Task: estimate the r²SCAN result for the (10-10) surface of Ti3IrPtIn3 [P-6] (ending in half a plane of TiIn over In and Ir and, on the other side, ending in half a plane of TiIn over In and Pt).
Answer: γ_avg 1.50 J/m² and half the trace of the mean surface stress tensor (tensile positive) 1.7 N/m

Task: estimate the r²SCAN with HSE06 band edges result for Mg vacancy in Mg3MoN4 [Pmn21] (site 2a at 0 0.16 0) (remark: further charges may be stable).
Answer: number of unpaired electrons (q = -1) 1 and number of unpaired electrons (q = -2) 0.00

Q: What does HSE06 give for the (011) surface plane of CdO10Pb6Te [C2221] (top layer O (out of CdO), then 2 Pb (out of Pb2O2), 2 O (out of Pb2O2), PbO, Cd (out of CdO) and O, from the bulk band edges)?
A: The electron affinity is 2.93 eV.

Task: estimate the r²SCAN with HSE06 band edges result for a vacancy on the Si sublattice in orthorhombic beryllium silicon nitride [Pna21] (at the chemical potential limit most favorable to the defect).
Answer: E_form (EF at midgap) 7.47 eV

Task: estimate the r²SCAN result for Se4Ti3 [C2/m].
Answer: E_form -1.36 eV/atom

Task: estimate the HSE06 result for the (01-1) surface of LuMoO4Br [P-1] (ending in O over Br and Lu, from the bulk band edges).
Answer: electron affinity 5.26 eV

Q: What does r²SCAN give for the (101) surface of V3S [I-42m] (ending in V over V and V)?
A: The E_vac − EF is 3.62 eV.

Q: What does r²SCAN with HSE06 band edges give for interstitial H in CuLaS2 [P21/c] (remark: further charges may be stable)?
A: The (+1/−1) thermodynamic transition level above the valence band edge is 1.06 eV and the (+1/−1) thermodynamic transition level below the conduction band edge is 1.13 eV.